Computed values

[r2SCAN] LaNiCuP2 [I-4m2, tetragonal]: D(EF) = 0.47 per eV per atom
[r2SCAN+rVV10] Tl2PtI4Br2 [C2/m, monoclinic]: me* (DOS) = 0.54 mₑ, CB effective density of states at 300 K = 9.9e+18 per cm³, spacing of the two lowest CBs = 1.06 eV, mh = 0.91 mₑ, hole density-of-states effective mass = 1.9 mₑ, 300 K effective density of valence-band states NV = 6.6e+19 per cm³
[r2SCAN] Y3HfP4 [Cmmm, orthorhombic]: PDOS(EF) of yttrium 4d orbitals per eV per atom of Y = 0.24, PDOS(EF) of hafnium 5d orbitals per eV per atom of Hf = 0.43, PDOS(EF) of phosphorus 3p orbitals per eV per atom of P = 0.077
[HSE06] lithium hydroxychloride [Pnma, orthorhombic]: computed electronic band gap = 6.89 eV